DFT results

## am-In2O3, 11 non-hydroxyl O atoms (those within 4 Å of the defect) at interstitial H (charge +1; as a hydroxyl; nearest metals In at 2.7 Å, In at 2.7 Å, In at 2.7 Å, In at 3.2 Å and In at 3.8 Å)
r2SCAN meta-GGA results
remark: not checked against measurements; a learned potential made the glass; the structure isn't a minimum in HSE06; without the cell's charged background, about 0.2 eV higher per unit of positive charge
mean initial-state O 1s binding-energy shift (relative to the same atoms without the defect): 0.12 eV

## hexagonal tantalum nitride [No. 187], cleavage fracture on a (10-10) plane decorated with Mo_Ta substitutional defects, WC structure type, Mo coverage 2.95 nm⁻² (1 per 4 primitive surface cells), neutral supercell, cut at a 1.70 Å interplanar gap, N termination on one side and Ta on the other, Mo remaining on the relaxed Ta-terminated surface
r2SCAN meta-GGA results
remark: r2SCAN probably overstates the clean faces' magnetism
Bader charge of Mo: 0.97 e
shortest Mo-N distance: 2.124 Å
height of Mo above the outermost host atom: -0.51 Å

## HZO [No. 7], (Si_Hf + Al_Hf) complex, polar orthorhombic phase, Hf and Zr in alternate (001) planes, charge 0, spin 1/2, about C1 symmetry, nucleus: Zr with 7 O at 2.05 to 2.32 Å, 3.44 Å from the atom with the most spin
PBEsol on HSE06 geometries results
remark: a lower, rearranged state exists; the isotropic part lacks core polarization
axial ⁹¹Zr hyperfine coupling b (A∥ = a + 2b): -0.47 MHz

## Tl-substituted AlN (P63mc, Al-site dopant fraction 2.78%, dopant concentration 1.3×10²¹ cm⁻³), neutral dopants in a periodic supercell, undoped r2SCAN lattice parameters, without SOC
r2SCAN meta-GGA results
remark: not checked against measurements
mean energy of the Tl s level in the conduction band (above the valence band edge): 4.41 eV
bottom of the Tl s level in the conduction band (above the valence band edge): 4.08 eV
top of the Tl s level in the conduction band (above the valence band edge): 4.54 eV
filling of the Tl s level in the conduction band: 0.0 %
share on Tl of the Tl s level in the conduction band: 38 %

## bare Ta(110) slab, C atom (in C6H18HfN3; bonded to 3 H and N; C-N 1.47 Å; one of 5 alike) of the adsorbed product of the step Hf(NMe2)4 → Hf(NMe2)3* + NMe2*, at a coverage of 0.81/nm²
RPBE ΔSCF on r²SCAN+rVV10 geometries results
remark: its lab check passed, but had no case like this; the product may have lower forms
core-level C 1s binding energy (from the Fermi level, calibrated to one measured line): 285.64 eV

## reaction 2 NiCp(NO)(g) + 3 Al(CH3)3(g) + 21/2 H2(g) → Ni2Al3(s) + 2 CpH(g) + 9 CH4(g) + 2 NH3(g) + 2 H2O(g)
RPBE//rev-vdW-DF2 results
remark: this method missed its lab check, putting depositions too far uphill
electronic reaction energy: -15.49 eV
reaction free energy with each gas at 1 bar (200 °C): -12.89 eV
reaction free energy with each gas at 1 bar (300 °C): -12.72 eV
reaction free energy with each gas at 1 bar (400 °C): -12.51 eV

## monoclinic HfO2(001) on amorphous SiO2, O atom (bonded to 1 Si at 1.58 Å and 1 Hf at 2.03 Å with an angle of 114°; 3.2 Å from the defect's centre; 0.3 Å into the amorphous SiO2 from the interface) at an O vacancy with 2 Al in place of 2 Hf beside it (charge 0; 1.3 Å into the monoclinic HfO2 from the interface) in a stack
HSE06 ΔSCF results
remark: atoms' shifts narrowly missed their lab check; one small model of the interface; includes this model's interface dipole
core-level O 1s binding-energy shift (relative to the mean line inside the monoclinic HfO2 without the defect): -0.05 eV

## dissociation of adsorbed Si(CH3)(CHCH2) into adsorbed SiCHCH2 and CH3 on the (101) surface of θ-CuAl2, Al/Cu-terminated
harmonic transition-state theory on optB88-vdW//rev-vdW-DF2 results
remark: the same calculation in rev-vdW-DF2 missed its lab check on barriers
log10 of the backward rate constant in s⁻¹ (300 °C, per site at unit coverages): 3.5